With r2SCAN+rVV10, we obtain for RhLiRb2Cl6 (P-3m1) an E(VB) − E(VB−1) of 0.00 eV.

Calculations on PaTbSr2S6 (P21/c) with r2SCAN+rVV10 yield an E(VB) − E(VB−1) of 0.00 eV.

Calculations on MoTl2O4 (C2) with r²SCAN yield an E(VB) − E(VB−1) of 0.39 eV.

Calculations on AlCuTeSe (Cc) with r²SCAN yield an E(VB) − E(VB−1) of 0.09 eV.

With r2SCAN+rVV10, we obtain for Hg3As2Br2 (P-1) an E(VB) − E(VB−1) of 1.30 eV.

With r2SCAN+rVV10, we obtain for PtRb2As2S6 (P-3) an E(VB) − E(VB−1) of 0.49 eV.

Calculations on TiRbF5 (Imma) with r²SCAN yield an E(VB) − E(VB−1) of 0.19 eV.

With r²SCAN, we obtain for RbAg2ZnF5 (Immm) an E(VB) − E(VB−1) of 0.16 eV.

With r²SCAN, we obtain for Al5O9B (Cmc21) an E(VB) − E(VB−1) of 0.04 eV.

With r2SCAN+rVV10, we obtain for ScYSe3 (Imm2) an E(VB) − E(VB−1) of 0.09 eV.

With r2SCAN+rVV10, we obtain for In2Mg2Te5 (P-3m1) an E(VB) − E(VB−1) of 0.00 eV.

Calculations on Ta2Mg2O7 (P-1) with r²SCAN yield an E(VB) − E(VB−1) of 0.07 eV.

With r2SCAN+rVV10, we obtain for C23H22O5 (P1) an E(VB) − E(VB−1) of 0.19 eV.

Calculations on PbBi2CdO6 (R3) with r²SCAN yield an E(VB) − E(VB−1) of 0.14 eV.

Calculations on C10H12AgAsF6N4 (C2/c) with r2SCAN+rVV10 yield an E(VB) − E(VB−1) of 0.00 eV.

Calculations on Er(SeO3)F (P21/c) with r²SCAN yield an E(VB) − E(VB−1) of 0.00 eV.

Calculations on PNF2 (Cmc21) with r2SCAN+rVV10 yield an E(VB) − E(VB−1) of 0.00 eV.

Calculations on BaCaMgBr6 (P-31c) with r2SCAN+rVV10 yield an E(VB) − E(VB−1) of 0.00 eV.

Calculations on Al2CaSi3O10 (Cc) with r²SCAN yield an E(VB) − E(VB−1) of 0.00 eV.

With r2SCAN+rVV10, we obtain for AgSbSe2 (C2/c) an E(VB) − E(VB−1) of 0.28 eV.

Calculations on PtHBr (Ama2) with r2SCAN+rVV10 yield an E(VB) − E(VB−1) of 0.11 eV.

With r2SCAN+rVV10, we obtain for AlLaBa2S5 (Cmc21) an E(VB) − E(VB−1) of 0.00 eV.

With r²SCAN, we obtain for GaMgF5 (P212121) an E(VB) − E(VB−1) of 0.00 eV.

Calculations on YGe2TaO8 (I-4m2) with r²SCAN yield an E(VB) − E(VB−1) of 0.04 eV.

Calculations on BeLiCsCl4 (P21/m) with r2SCAN+rVV10 yield an E(VB) − E(VB−1) of 0.59 eV.

Calculations on Ca3Se2S (Immm) with r2SCAN+rVV10 yield an E(VB) − E(VB−1) of 0.00 eV.

With r2SCAN+rVV10, we obtain for La2CaSe4 (I-42d) an E(VB) − E(VB−1) of 0.00 eV.

With r²SCAN, we obtain for Dy2Hf2Mo7O28 (C2/c) an E(VB) − E(VB−1) of 0.00 eV.

With r²SCAN, we obtain for Ba3SiO5 (P-43m) an E(VB) − E(VB−1) of 0.00 eV.

Calculations on RbAgS3 (C2/c) with r2SCAN+rVV10 yield an E(VB) − E(VB−1) of 0.48 eV.

With r2SCAN+rVV10, we obtain for As2O3 (P42/n) an E(VB) − E(VB−1) of 0.00 eV.

Calculations on C17H23NO4 (P1) with r2SCAN+rVV10 yield an E(VB) − E(VB−1) of 0.25 eV.